interstitial O in amorphous In-Ga oxide (In:Ga = 2:1), at a site where it rests at charge 0 as a peroxide ion, with O bonded to Ga at 2.07 Å, In at 2.31 Å, In at 2.55 Å, and O bonded to In at 2.14 Å, In at 2.19 Å, Fermi level at the conduction band minimum, against ½O2 by DD-PBE0 (remark: a learned potential made the glass; not checked against measurements, and a related check on crystals missed; one site in one model) => formation energy (charge -2) -1.37 eV
CH2CH2OH on the (111) surface of iridium precovered with 7.8 CO species per nm², lateral cell area: 1.03 nm² by RPBE//rev-vdW-DF2 (remark: the same calculation in rev-vdW-DF2 missed its lab check on clean surfaces; the layer rearranges into a higher form than its reference, and a lower one may exist) => formation energy (against CH4(g), H2O(g) and H2(g)) 3.77 eV, change in adsorption energy from the clean surface (positive if weaker) 1.37 eV
(O2)_i in a-GaZnO (Ga:Zn = 5:1), at a void-edge site hosting molecular O2 (S = 1) at q = 0, neither O coordinated to a metal, E_F = E_C, O2 gas reference by HSE06 (relaxed in HSE06) (remark: a learned potential made the glass; not checked against measurements, and a related check on crystals missed; without dispersion; one site in one model) => formation energy (charge 0) 1.33 eV, formation energy (charge -1) 0.50 eV, formation energy (charge -2) -0.61 eV
gallium vacancy near the interface of SiO2 with the (1-100) surface of GaN, 6.3 Å into the GaN from interface 1, at a site bonded to 4 N, Fermi level at the VBM of GaN, against α-Ga by DFT-HSE06 (remark: one site in one model; the defect moves or rebonds away from this site; a hybrid's energy for a metal is a doubtful reference; not checked against measurements) => formation energy (charge +4) 5.21 eV, formation energy (charge +3) 5.20 eV, formation energy (charge +2) 6.11 eV
CH3-precovered (7.9 nm⁻²), Si-terminated TaSi2(10-12) with adsorbed SiH2CH3, lateral cell area: 1.53 nm² by rev-vdW-DF2 (remark: this method missed its lab check on clean surfaces; the surface itself rearranges; the layer rearranges into a higher form than its reference, and a lower one may exist; an adsorbed state may be short-lived; the layer has a lower arrangement that the search missed) => formation energy (against CH4(g), SiH4(g) and H2(g)) 0.36 eV, change in adsorption energy from the clean surface (positive if weaker) 1.20 eV
In on Hf's site near the interface of amorphous HfO2 on amorphous InGaZn4O7, 2.0 Å into the amorphous HfO2 from interface 2, at a site bonded to 8 O, Fermi level at the VBM of amorphous InGaZn4O7, against tetragonal In and hcp Hf by DFT-r2SCAN (remark: one site in one model; includes a wider rearrangement of the stack; not converged with the cell's size; not checked against measurements) => formation energy (charge 0) 7.40 eV
H atom in an interstitial position near the boundary between nitrided SiO2 and 4H-SiC polar faces, 0.2 Å into the amorphous SiO2 from interface 2, the C face, (000-1), of 4H-SiC against nitrided SiO2, bonded to 1 N at charge +1, bonded to 1 C at charge -1, Fermi level at the VBM of 4H-SiC, against H2 molecules by HISS (remark: one site in one model; not checked against measurements) => formation energy (charge +1) -1.94 eV
interstitial O near the interface of SiO2 on Si(001), 2.8 Å into the Si from interface 1, bonded to 2 Si at charge 0, Fermi level at the VBM of Si, against O2 molecules by DFT-r2SCAN (remark: one site in one model; not checked against measurements) => formation energy (charge 0) -3.13 eV
Al(MeCp)(CH3) adsorbed on Al-terminated D023-ZrAl3(110) by r2SCAN+rVV10//rev-vdW-DF2 (remark: the same calculation in rev-vdW-DF2 missed its lab check; some starts fell apart, so it may be short-lived) => formation energy (against Al(s), CH4(g) and H2(g)) 6.50 eV
(O2)_i in a-GaZnO (Ga:Zn = 1:1), adjacent to a void, where the 0 charge state is a spin-triplet O2 molecule with one O coordinated to Zn at 2.36 Å and the other to no cation, E_F at the conduction band edge, with respect to gaseous O2 by DFT-r2SCAN (remark: a learned potential made the glass; not checked against measurements, and a related check on crystals missed; without dispersion; one site in one model) => formation energy (charge 0) 0.40 eV, formation energy (charge -1) -0.38 eV, formation energy (charge -2) -0.92 eV
Co(CH2CHCH2)(CO)2 adsorbed on Co/Si-terminated CoSi2(110) by r2SCAN+rVV10//rev-vdW-DF2 (remark: the same calculation in rev-vdW-DF2 missed its lab check) => formation energy (against Co(s), CH4(g), H2O(g) and H2(g)) 5.60 eV
interstitial H2O (molecular or as 2 OH) in a-In-Ga-Zn-O with In:Ga:Zn = 1:2:1, at a site beside a void where it rests at charge 0 as two hydroxyls, with O bonded to Ga at 1.96 Å, Ga at 1.98 Å, and O bonded to In at 2.22 Å, In at 2.27 Å, In at 2.28 Å, Fermi level at the conduction band minimum, against water vapour by DFT-HSE06 (remark: a learned potential made the glass; not checked against measurements, and a related check on crystals missed; without dispersion; one site in one model) => formation energy (charge 0) -1.46 eV